Compound & Space group & System & Method & Remark & Result & measured \\
\hline
ordered Ta2.5Nb0.5Rh & P-4m2, no. 115 & Ti_Nb, 1 of 4 replaced & AM05 & - & D(E) averaged from about 0.4 eV below to about 0.4 eV above E_F 0.689 states/eV per atom & - \\
Hf2WAl3 & R-3m, no. 166 & - & DFT (r2SCAN) & - & bulk elastic modulus 154 GPa & - \\
Pd3Cu4 & R-3, no. 148 & Zn_Cu (next to 8 Cu), 1 of 16 replaced & rSCAN & doubtful & D(E) averaged from about 0.4 eV below to about 0.4 eV above E_F 0.387 states/eV per atom & - \\
YCo2Ge2 & I4/mmm & (100) surface, 3.9 Å film & r2SCAN+rVV10 & - & calculated energy band gap 0.00 eV & - \\
Hf2N2Se & Immm, no. 71 & (100) slab, 5.3 Å thick & DFT-PBEsol & - & calculated energy band gap 0.00 eV & - \\
Li2SnS3 & Cc, no. 9 & - & DFT-PBEsol & - & electron effective mass 0.41 m_e & - \\
AuAg2In & I4/mmm & (100) surface, 6.1 Å film & PET-OMat-S (machine-learned potential) & - & surface energy σ 0.79 J/m^2 & - \\
Sr4PdAu3Zn4 & Pm, no. 6 & - & DFT (r2SCAN) & - & D(E) averaged from about 0.4 eV below to about 0.4 eV above E_F 0.528 states/eV per atom; VRH shear modulus G 19.44 GPa; Hill-averaged Young's modulus 52.11 GPa; mixing energy relative to SrPdZn and SrAuZn in the Pnma structure 2.780 meV per atom; Voigt-Reuss-Hill Poisson ratio ν_VRH 0.341; v_L (polycrystal) 3.213 km/s & - \\
ordered Hf0.25Ti0.75N & I4/mmm, no. 139 & V_N× (next to 2 Hf and 4 Ti), 32-atom host supercell & DFT (r2SCAN) & - & D(E) averaged from about 0.4 eV below to about 0.4 eV above E_F 0.422 states/eV per atom & - \\
ScInN2 & Pmc21 & (010) surface, 6.1 Å film & DFT (r2SCAN) & - & EA 3.84 eV & - \\
V3C2 & Cmcm & (010) surface, 18.6 Å film & DFT-PBEsol & - & surface energy σ 4.10 J/m^2 & - \\
copper bismuth oxide & P4/ncc, no. 130 & Mo_Bi, 1 of 8 replaced & hybrid DFT (HSE06) & not the ground state; doubtful & calculated largest E_g near the Fermi energy 0.866 eV; calculated energy gap between occupied and unoccupied states 0.125 eV; total magnetic moment per cell 1 μ_B; highest spin magnetic moment among all atomic sites 0.594 μ_B & undoped Bi2CuO4 (P4/ncc): band gap = 1.7 eV \\
Cu2MoSe4 & I-42m, no. 121 & free-standing 2D crystal, 4L & r2SCAN+rVV10 & - & IP 5.47 eV & - \\
InAl3PAs3 & P3m1, no. 156 & - & hybrid DFT (HSE06) & - & calculated energy band gap 1.76 eV & - \\
monoclinic lanthanum tantalate & - & (001) slab, 11.5 Å thick & r2SCAN+rVV10 & - & EA 1.58 eV & - \\
Sc2ZnGa & - & film with its surfaces parallel to the (110) planes, around 9 angstroms thick, outermost gallium swapped out for aluminum & DFT-PBEsol & - & vacuum work function 3.87 eV & - \\